{"formula": "KTaN2", "sg": "I-42d", "xc": "WC", "mean atomic volume [Å³/atom]": 18.2}
{"formula": "ordered Zr0.5Ti0.5GeO4", "sg": "I-4", "xc": "r2SCAN", "maximum zone-centre vibrational frequency of the computational cell [cm⁻¹]": 803.6, "excess enthalpy over a mechanical mixture of I41/a ZrGeO4 and I41/a TiGeO4 [meV per atom]": 18.07}
{"formula": "ZnSc2In", "sg": "Pmmm", "xc": "WC", "mean atomic volume [Å³/atom]": 19.7}
{"formula": "LaZrNbO6", "sg": "P312", "xc": "r2SCAN+D3(BJ)-ATM", "mean atomic volume [Å³/atom]": 14.3}
{"formula": "Sc6InAgZn4", "sg": "I4/mmm", "xc": "PBEsol", "theoretical electronic band gap [eV]": 0.00}
{"formula": "Cd2Zn2S3Te", "sg": "R3m", "case": "-1% biaxial strain in the (0001) plane", "xc": "HISS+SOC", "mean atomic volume [Å³/atom]": 24.0}
{"formula": "TaNbCo", "sg": "Fmmm", "xc": "r2SCAN+rVV10", "mean atomic volume [Å³/atom]": 15.2}
{"formula": "ordered Cd1.5Hg0.5MnTe3", "sg": "P3m1", "xc": "CAM-B3LYP", "remark": "not the ground state", "net spin moment [μB per atom]": 0.83}
{"formula": "ordered InP0.8Sb0.2", "sg": "Imm2", "case": "(100)-plane biaxial strain: -3.6%, cell clamped out of plane", "xc": "r2SCAN+D3(BJ)-ATM+SOC", "strain energy per atom [meV per atom]": 36.18, "average in-plane normal stress (+ tensile, − compressive) [GPa]": -6.385}
{"formula": "Sc2Pd2Zn", "sg": "Immm", "xc": "r2SCAN", "electron-phonon interaction constant lambda": 0.442, "300 K electron mean free path [nm]": 5.046}
{"formula": "CdZn2As2", "sg": "R-3m", "xc": "rVV10", "softest optical mode frequency at q = 0 (negative if unstable) [cm⁻¹]": -45.17}
{"formula": "Ca2MgNBi", "sg": "P4/mmm", "xc": "r2SCAN", "density [g cm⁻³]": 5.122, "mean nearest-neighbour distance [Å]": 2.517, "lattice parameter a [Å]": 4.935, "c-axis length [Å]": 4.360, "average distance from the Bi site to its 12 nearest neighbors [Å]": 3.358}
{"formula": "GaBN2", "sg": "P-4m2", "xc": "WC", "remark": "doubtful: it includes the strain energy of another functional's geometry", "excess enthalpy over a mechanical mixture of F-43m BN and F-43m GaN [meV per atom]": 330.9}
{"formula": "Ga4PBi3", "sg": "R3m", "xc": "PBEsol", "DOS within ~0.2 eV of EF [states/eV per atom]": 0.115}
{"formula": "FePt2Cd", "sg": "P4/mmm", "xc": "r2SCAN", "enthalpy of formation [eV atom⁻¹]": -0.37}
{"formula": "GaSe", "sg": "P63/mmc", "xc": "rev-vdW-DF2", "enthalpy of formation [eV atom⁻¹]": -0.31, "experiment": "GaSe (phase not stated): formation enthalpy = -38 kcal/mol, or -0.824 eV/atom (298 K)"}
{"formula": "Rb2NbMnF6", "sg": "Fm-3m", "xc": "HSE06", "softest optical mode frequency at q = 0 (negative if unstable) [cm⁻¹]": 49.31}
{"formula": "Ba2LuPO6", "sg": "Fm-3m", "case": "biaxial ε∥ = +1.6%, (001) plane", "xc": "PET-MAD-S 1.6 (machine-learned potential)", "mean atomic volume [Å³/atom]": 12.8}
{"formula": "VInF3", "sg": "Pm-3m", "case": "biaxial ε∥ = -2%, (111) plane", "xc": "HSE06", "lattice parameter a [Å]": 4.186, "density [g cm⁻³]": 5.048, "mean nearest-neighbour distance [Å]": 2.258, "min. F–1NN distance [Å]": 2.093, "distance from F to its farthest first-shell neighbor [Å]": 2.093, "lattice strain perpendicular to the (111) planes [%]": 2.445}
{"formula": "ordered Mg0.4Cd0.6Se0.6Te0.4", "sg": "R3m", "case": "under uniaxial strain of -3.6% in the [0001] direction, other dimensions fixed", "xc": "HSE06", "theoretical electronic band gap [eV]": 1.36}
{"formula": "RuCoNiAl3", "sg": "P4mm", "xc": "MS-B86bl", "enthalpy of formation [eV atom⁻¹]": -0.69}
{"formula": "MgYPdAg", "sg": "F-43m", "xc": "PBEsol", "K0 [GPa]": 86}
{"formula": "Sn4PbGeS2Te4", "sg": "Cm", "xc": "LDA", "remark": "doubtful: it includes the strain energy of another functional's geometry", "excess enthalpy over a mechanical mixture of P3m1 Sn2GeSTe2 and P3m1 Sn2PbSTe2 [meV per atom]": 4.339}
{"formula": "ordered HfSi0.5Ge0.5", "sg": "Amm2", "xc": "LAK", "mean atomic volume [Å³/atom]": 17.9}
{"formula": "Ga2SSe2", "sg": "I41md", "xc": "PBEsol", "C13 [GPa]": 8.75, "C33 [GPa]": 44.98, "C44 [GPa]": 17.74, "VRH Poisson's ratio": 0.319, "polycrystalline P-wave velocity [km/s]": 3.234, "transverse elastic wave velocity in the polycrystal [km/s]": 1.667}
{"formula": "PdCoO2 delafossite", "case": "under 10 GPa pressure", "xc": "HSE06", "DOS within ~0.2 eV of EF [states/eV per atom]": 0.074}
{"formula": "V3MoCu4Al4", "sg": "I4mm", "xc": "r2SCAN", "mean atomic volume [Å³/atom]": 13.5}
{"formula": "MoRhPt", "sg": "I4mm", "xc": "r2SCAN", "remark": "doubtful", "ωp ∥ c [eV]": 4.373}
{"formula": "Na3AuSe2", "sg": "R-3c", "xc": "PBEsol", "K0 [GPa]": 26}
{"formula": "Ba2As", "sg": "I4/mmm", "case": "biaxial ε∥ = +3%, (100) plane", "xc": "HSE03", "DOS within ~0.2 eV of EF [states/eV per atom]": 0.411, "strain energy per atom [meV per atom]": 14.33, "average in-plane normal stress (+ tensile, − compressive) [GPa]": 1.964}
{"formula": "CdTiO3 (cadmium metatitanate)", "sg": "Cmc21", "case": "lattice parameters set to ZnTiO3 values", "xc": "r2SCAN", "theoretical electronic band gap [eV]": 2.70, "experiment": "unstrained CdTiO3 (phase not stated): band gap = 2.8 eV"}
{"formula": "Hf3NbC2N2", "sg": "P-6m2", "case": "on the lattice of Hf3ZrC2N2", "xc": "PBEsol+DMFT", "theoretical electronic band gap [eV]": 0.00}